Calculated properties

ωB97M-V//ωB97X-D3(BJ) run on dissociative electron ionisation of an isolated GeHFCl2 molecule into GeHFCl⁺, atomic chlorine and 2 outgoing electrons (remark: not checked against measurements) finished: minimum energy thermochemically required for the reaction at 0 K = 12.52 eV
PW6B95-D3(BJ)//ωB97X-D3(BJ) run on gas-phase ligand exchange Ir(EtCp)(chd) + Al(CH3)3 → Ir(CH3)(chd) + Al(EtCp)(CH3)2, chd: 1,3-cyclohexadiene (remark: not checked against measurements) finished: H(products) − H(reactants) at 298 K = 172.3 kJ/mol
r2SCAN run on 4H-carborundum in P63mc, C_i-C_i associate, 4H polytype, charge +2, Cs symmetry, local vibrational mode: the 4th highest of 4, in a phonon gap (remark: its lab check passed, but had no case like this) finished: harmonic frequency = 696 cm^-1, harmonic wavenumber for ¹²C → ¹³C isotopic substitution at both C sites of the defect = 692 cm^-1, harmonic wavenumber for ¹²C → ¹³C substitution at a site 1.36 Å from the C atom of the defect = 684 cm^-1
ωB97M-V/C-PCM//B3LYP-D4 run on aqueous reaction of HF2⁻ and NH4⁺ with Si(NH2)3-N(SiH3)2 (a model cluster for Si3N4) that breaks the Si–N bond, microsolvated by 3 additional H2O, c(preassociated etchant) = 1 mol/L, associative path (remark: this method missed its lab check; probably overstates the barrier, as another protonated group would leave first; a lower path may exist; ωB97M-V's Si-N barriers are far below those from measured etch rates) finished: free energy of activation ΔG_act (25 °C, max. rise from reactants or any prior minimum, even off-path) = 104.4 kJ/mol, base-10 logarithm of the per-bond Eyring rate in s⁻¹ at 25 °C and a pre-associated etchant concentration of 1 mol L⁻¹ = -5.5
r2SCAN+rVV10//rev-vdW-DF2 run on elementary step NH3* → NH2* + H* on Mo(110) precovered with 2.3 cyclopentadienyl groups per nm², A = 1.75 nm² (remark: the same calculation in rev-vdW-DF2 missed its lab check on clean surfaces' barriers; the clean surface's cell may differ in width) finished: transition-state energy relative to that on the clean surface, both referenced to the gas phase = 0.20 eV
PBEsol ΔSCF on HSE06 geometries run on amorphous HfO2 film on amorphous SiO2, Hf atom (bonded to 6 O at 2.06 to 2.29 Å; 0.0 Å from the defect's centre; 2.0 Å into the amorphous HfO2 from the interface) at a regular Hf atom (as a self-trapping site) (charge -1; spin moment 1 μB; 2.0 Å into the amorphous HfO2 from the interface) in a stack (remark: atoms' shifts narrowly missed their lab check; one small model of the interface; includes a wider rearrangement of the stack; the frozen core made Hf's shifts 21% too large in test molecules) finished: Hf 4f initial-state shift referenced to the same atom without the defect = -0.39 eV, final-state relaxation contribution to the Hf 4f BE shift vs. the same atom with no defect = -0.51 eV
HSE06 on r2SCAN geometries run on amorphous mixed oxide of indium, gallium and zinc in the atomic proportions 4:2:3, O atom (bonded to 2 In and 2 Ga at 1.92 to 2.33 Å), quenched sample no. 4, free of defects (remark: such values missed their lab check; a learned potential made the glass) finished: C_Q(¹⁷O) = 2.05 MHz
RPBE//rev-vdW-DF2 run on SiF3CH3(ads) → SiF2CH3(ads) + F(ads) on Si-terminated NiSi2(111) finished: transition-state energy relative to the gas-phase reactant = 1.60 eV